crystal	method	remark	thermochemical threshold energy at 0 K [eV]
gas-phase dissociative electron attachment e⁻ + AlMe(nPr) → AlMe + nPr⁻	CCSD(T)//ωB97X-D3(BJ)	not checked against measurements	1.64
gas-phase dissociative ionization e⁻ + GeH2(tBu) → GeH2 + tBu⁺ + 2 e⁻	r2SCAN-D4//ωB97X-D3(BJ)	not checked against measurements	8.55
the gas-phase dissociative electron attachment e⁻ + Rh(O)H → RhO + H⁻	PBE0-D3(BJ)//ωB97X-D3(BJ)	not checked against measurements	1.86
gas-phase dissociative attachment (e + Si(CF3)Cl → CF3 + SiCl⁻)	CCSD(T)//ωB97X-D3(BJ)	not checked against measurements	1.72